DFT results

[rev-vdW-DF2] AlHI on the mixed aluminum/scandium-terminated Al3Sc (111) surface: shortest Al–Sc bond length between adsorbate and surface = 2.68 Å, shortest aluminum-aluminum bond from adsorbate to surface = 2.69 Å, shortest H–Sc bond length between adsorbate and surface = 2.05 Å, intramolecular Al–H bond length of the adsorbed species = 1.68 Å, intramolecular Al–I bond length of the adsorbed species = 2.49 Å